Computed values

According to r2SCAN+rVV10, Cs3LaBi2S6 in C2/m has a valence-band hole effective mass at an angle of 8° to a of 1.1 m₀, a mh* (∥ b) of 1.3 m₀ and a mh at 8° to the (001) plane normal of 7.6 m₀.
At the r2SCAN+rVV10 level, Na3Bi2UTe6 in C2/m shows a mh* (∥ b) of 17 m₀ and a mh* (∥ a) of 27 m₀.
At the r2SCAN+rVV10 level, Tl6SBr4 in P4/mnc shows a hole effective mass in the ab plane of 0.94 m₀ and a hole eff. mass (c direction) of 0.14 m₀.
According to r2SCAN+U, Ba4FeRh2O9 in P321 has a hole eff. mass (c direction) of 2.8 m₀.